Computed values

When the (001) surface plane of Au2Ga5 [C2/c] (slab thickness = 9.8 Å) is calculated with PBEsol+D3(BJ), the work function is 4.33 eV. When the (100) surface plane of Ir5Pt [Cmmm] (slab thickness = 7.7 Å) is calculated with MS-B86bl, the work function is 5.56 eV. We ran r²SCAN+rVV10 on the (11-20) surface plane of Sn2AsTe [R3m] (slab thickness = 8.2 Å) (remark: doubtful) and found that its work function is 4.35 eV. We ran GGA-PBEsol on the (110) surface plane of Nb3Ag2 [I4/mmm] (slab thickness = 7.1 Å) and found that its work function is 4.55 eV.